First-principles data

According to DFT (r2SCAN), Cl in dilute solid solution in Zr2TiN3 (Immm, orthorhombic) has a solution energy of Cl on the N site of 0.90 eV, a solution energy of Cl on the N site at saturation of 3.43 eV and a change in supercell volume on replacing one nitrogen atom with chlorine of 11.6 Å^3. At the DFT (r2SCAN) level, a dilute Cl solute in delta′-NbN (P63/mmc) shows a solution energy of Cl on the N site of 3.53 eV, a solution energy of Cl on the N site at saturation of 5.51 eV and a change in supercell volume on replacing one nitrogen atom with chlorine of 10.7 Å^3.